DFT results

We ran HSE06 on the Y<sub>Zr</sub>-F<sub>O</sub> complex in monoclinic zirconia (charge -1, spin 1/2, on the O site with 3 Zr at a mean 2.09 Å, about C1 symmetry, nucleus: Zr with 7 O at 2.06 to 2.25 Å, 3.4 Å from the atom with the most spin) (remark: not checked against measurements) and found that its ⁹¹Zr quadrupole coupling constant C<sub>Q</sub> is -26.3 MHz and its EFG asymmetry (V<sub>xx</sub> − V<sub>yy</sub>)/V<sub>zz</sub> is 0.64.
When the Sc<sub>Hf</sub>-Al<sub>Hf</sub> complex in ordered Hf<sub>0.5</sub>Zr<sub>0.5</sub>O<sub>2</sub> in Pc, #7 (polar orthorhombic phase, Hf and Zr in alternate (001) planes, charge -1, spin 1/2, about C1 symmetry, nucleus: Zr with 7 O at 2.02 to 2.33 Å, 2.33 Å from the atom with the most spin) is calculated with r²SCAN on HSE06 geometries (remark: this charge is never the stable one), the ⁹¹Zr quadrupole coupling constant C<sub>Q</sub> is -43.1 MHz and the spin-up minus spin-down electron count in the atom's Voronoi cell is -0.007 electrons.